DFT results

Ba₂GeTe₂F₂ (P4̄m2, #115); HSE06; heat of formation: -2.3 eV/atom